DFT results

At the SevenNet-l3i5 (machine-learned potential) level, CoSbO₄ [I-4m2] (-1.6% biaxial strain parallel to (100)) shows an E_strain of 4.068 meV/atom and a half-trace of the in-plane stress tensor (compression negative) of -3.373 GPa. At the PET-OMat-S (machine-learned potential) level, In4GaAs2Sb3 [R3m] (+3% biaxial strain in the (001) plane, other dimensions held) shows an E_strain of 17.13 meV/atom and a half-trace of the in-plane stress tensor (compression negative) of 2.595 GPa. According to DFT (PBE), TiIr₃O₈ [Cmmm] (uniaxial strain ∥ [001]: -2%) has an E_strain of 4.650 meV/atom and an axial stress under uniaxial loading (tensile positive) of -6.738 GPa. According to MACE-MPA-0 (machine-learned potential), In₂GaAlO₆ [Cm] (+6.75% shear, axes [001] and [010]) has an E_strain of 2.556 meV/atom and a stress in shear of 0.936 GPa. According to PET-OMAD-S+D3(BJ) (machine-learned potential), Ge2SiN4 [Pm] (-2% uniaxial strain along [010]) has an E_strain of 5.798 meV/atom and an axial stress under uniaxial loading (tensile positive) of -8.138 GPa. At the PBE+D3(BJ) level, MoCrS4 [P-6m2] (+2.4% biaxial strain in the (0001) plane) shows an E_strain of 15.40 meV/atom and a half-trace of the in-plane stress tensor (compression negative) of 5.953 GPa. According to PBE+D3(BJ), Al2B2N2AsP [P-6m2] (+1.2% shear strain between [11-20] and [0001]) has an E_strain of 0.060 meV/atom and a stress in shear of 0.111 GPa. At the DFT (PBEsol) level, Zn₂HfSnO₆ [R3] ((11-20) plane strained biaxially by +1.6%, remaining dimensions unchanged) shows an E_strain of 6.520 meV/atom and a half-trace of the in-plane stress tensor (compression negative) of 5.861 GPa. According to PET-MAD-S 1.6 (machine-learned potential), PdAu [R-3m] (-1% biaxial strain parallel to (0001)) has an E_strain of 1.747 meV/atom and a half-trace of the in-plane stress tensor (compression negative) of -1.759 GPa. At the MACE-MPA-0 (machine-learned potential) level, rock-salt FeO ((111) plane strained biaxially by +2.4%, remaining dimensions unchanged) shows an E_strain of 17.91 meV/atom and a half-trace of the in-plane stress tensor (compression negative) of 10.74 GPa. At the MACE-MPA-0 (machine-learned potential) level, SnSi₄C₂Ge₃ [Cm] (+1% biaxial strain parallel to (001)) shows an E_strain of 1.345 meV/atom and a half-trace of the in-plane stress tensor (compression negative) of 1.193 GPa. According to GFN1-xTB (tight binding), Ti₄CN₃ [C2/m] (uniaxial strain ∥ [100]: +1.6%) has an E_strain of 2.297 meV/atom and an axial stress under uniaxial loading (tensile positive) of 4.673 GPa.